## TiGeO4 in P-4m2, No. 115
r2SCAN meta-GGA results
remark: doubtful: it includes the strain energy of another functional's geometry
energy of formation: -2.41 eV/atom

## Pt3Hg3In2 in Pm, No. 6
GGA-PBE results
volume: 21.4 Å³/atom

## Cr2Bi in I4/mmm, No. 139
r2SCAN meta-GGA results
remark: doubtful
energy of formation: 1.03 eV/atom

## WSeTe in P-6m2, No. 187, (0001) biaxial strain, ε = +0.75%
PBE+D3(BJ) results
volume: 22.2 Å³/atom

## TlNbS3 in Pnma, No. 62
MACE-MPA-0 (machine-learned potential) results
remark: doubtful: it relaxed to a cell whose proportions differ from the given one's by over 8%; without LO-TO splitting
top optical phonon: 420 cm-1

## CdPbTe2 in P3m1, No. 156
optB88-vdW results
mean electron mass: 0.16 m_e

## ordered AlP0.5As0.5 in P-4m2, No. 115
MACE-MPA-0 (machine-learned potential) results
remark: without LO-TO splitting
top optical phonon: 386 cm-1

## ThAu in Cmcm, No. 63
r2SCAN meta-GGA results
density of states within about 0.2 eV of the Fermi level: 1.028 states/eV per atom
mean Fermi velocity: 3.338 10⁵ m/s

## InSbSeTe2, sheet
WC results
remark: doubtful
ionization energy: 5.34 eV

## SnGeGaSb3Te8 in Pm
GGA-PBE results
computed band gap: 0.00 eV

## anti-CdI2-type Ta2C, (0001) biaxial strain, ε = -1.5%
PET-MAD-S 1.6 (machine-learned potential) results
remark: without LO-TO splitting
top optical phonon: 619 cm-1

## InTaN2O in C2/m, No. 12
GGA-PBEsol results
density: 9.316 g/cm³
mean distance to the nearest neighbour: 2.055 Å
lattice constant a: 7.732 Å
lattice constant b: 7.872 Å
lattice constant c: 5.377 Å
β of the conventional cell: 132.2 °